DFT results

Crystal  Space group  Method  Result
BaMnCoP2  I-4m2  PET-OMat-S (machine-learned potential)  arithmetic mean of the Voigt and Reuss shear moduli 49.10 GPa; VRH Young's modulus 122.1 GPa; single-crystal elastic constant C11 161.1 GPa; single-crystal elastic constant C12 46.52 GPa; single-crystal elastic constant C13 46.17 GPa; single-crystal elastic constant C33 120.8 GPa
Hf2ZrTiN4  Pmmm  LDA (VWN)  calculated band-gap energy 0.00 eV